First-principles data

1. Sr2CaPd3Sb4 (space group P-4m2), Vac_Sr⁰, 30-atom cell, from the pure elements: SOGGA11 (remark: doubtful: it includes the strain energy of another functional's geometry) E_f 3.78 eV
2. Ba5AuAg4 (space group P4/mmm), Ba_Au⁰, 40-atom cell, from the pure elements: BEEF-vdW (remark: doubtful: it includes the strain energy of another functional's geometry) E_f 2.85 eV
3. MgHfPt14 (space group P4/mmm), Vac_Pt⁰ (site 5 of 5), 32-atom cell, from the pure elements: HSE06 (remark: doubtful: it includes the strain energy of another functional's geometry) E_f 1.56 eV
4. Mo6SnSe8 Chevrel phase, Vac_Mo⁰, 30-atom cell, from the pure elements: SevenNet-l3i5 (machine-learned potential) E_f 1.69 eV
5. CaZn2 (space group P63/mmc), Vac_Zn⁰ (12-fold site), 36-atom cell, Zn-rich: PBEsol E_f 1.15 eV
6. Ca2LaTaN4 (space group Pmn21), neutral Ca-on-Ta antisite, 32-atom cell, from the pure elements: SevenNet-0 (machine-learned potential) (remark: doubtful: it relaxed to a cell whose proportions differ from the given one's by over 8%) E_f 6.12 eV
7. Au6Si (space group P4/mmm), N_i⁰, 28-atom cell, Si-rich: PBEsol (remark: doubtful) E_f 2.14 eV
8. Ga2B4As3Sb3 (space group P3m1), Vac_Ga⁰ (next to 3 As and 1 Sb), 36-atom cell, from the pure elements: SCAN+rVV10 (remark: doubtful: it includes the strain energy of another functional's geometry) E_f 1.89 eV
9. TaRhNi4 (space group F-43m), Vac_Rh⁰, 24-atom cell, from the pure elements: AM05 (remark: doubtful: it includes the strain energy of another functional's geometry) E_f 3.16 eV
10. Ta4Nb4CN3 (space group P3m1), N_i⁰, 48-atom cell, from the pure elements: BEEF-vdW (remark: doubtful: it includes the strain energy of another functional's geometry) E_f -1.11 eV
11. RuPd7 (space group Fm-3m), O_i⁰, 32-atom cell, Ru-rich: HSE06 (remark: doubtful: it includes the strain energy of another functional's geometry) E_f 0.38 eV
12. V2AlN (space group R-3m), neutral Al vacancy, 28-atom cell, from the pure elements: HSE06 (remark: doubtful: it includes the strain energy of another functional's geometry) E_f 2.68 eV